First-principles data

Q: What does PBEsol give for a (001)-oriented rock-salt BaO surface [Fm-3m] (t_film = 16.8 Å)?
A: The ionization potential (IP) is 3.16 eV.
As measured, BaO (Fm-3m) has an ionisation energy of 5 eV (photoemission threshold).

Task: estimate the r2SCAN result for the (11-20) surface of TiP-type HfAs [P63/mmc] (5.6 Å film).
Answer: theoretical E_gap 0.00 eV

Task: estimate the PBEsol result for a neutral arsenic monovacancy (next to 3 Al and 1 In) in monoclinic Al4 As3 In2 P3 [Cm] (36-atom supercell, elemental reference states).
Answer: energy of formation 3.50 eV

Task: estimate the PBEsol result for a (110)-oriented orthorhombic Al1 Ti1 surface [Pmmm] (t_film = 4.7 Å).
Answer: workfunction 4.19 eV

Task: estimate the revPBE result for a (010)-oriented monoclinic Al1 N2 Sc1 surface [C2/m] (t_film = 7.6 Å) (remark: doubtful: it includes the strain energy of another functional's geometry).
Answer: specific surface energy 2.70 J m⁻²

Q: What does PBE give for tetragonal Fe2 Ni1 Ru1 [P4/mmm] (remark: without LO-TO splitting)?
A: The maximum zone-center phonon frequency (no LO-TO splitting) is 240 cm^-1.

Q: What does r2SCAN give for gold incorporated on the magnesium sublattice in cubic Cu1 Mg3 O4 [Pm-3m] (substitution level 1/12)?
A: The substitution energy E_sub is 8.80 eV.

Q: What does LDA give for a (100)-oriented tetragonal Ge1 O4 Sn1 surface [P-42₁m] (t_film = 6.9 Å)?
A: The conduction band minimum below the vacuum level is 6.41 eV.

Q: What does HSE06 give for iodine incorporated on the tellurium sublattice in a sheet of Hf1 Se1 Te1 (14.3% I doping) (remark: doubtful)?
A: The M_tot per cell is 1 Bohr magnetons and the largest atomic spin magnetic moment is 0.212 Bohr magnetons.

Task: estimate the PET-MAD-S 1.6+D3(BJ) (machine-learned potential) result for cubic Ca4 S3 Se1 [Pm-3m].
Answer: incompressibility 58 GPa

Q: What does HSE03 give for trigonal Pb2 S2 Sn1 Te1 [P3m1]?
A: The theoretical minimum direct band gap is 0.601 eV.

Task: estimate the WC result for CaPd2Si2 [I4/mmm].
Answer: D(E) averaged from about 0.4 eV below to about 0.4 eV above EF 0.515 states/eV per atom